Calculated properties

Calculations on Ag2 Au1 Sn1 [Cmcm] with r2SCAN+SOC (remark: doubtful: it includes the strain energy of another functional's geometry) yield a mixing energy relative to Au₃Sn and Ag₃Sn in the Cmcm structure of -17.23 meV per atom.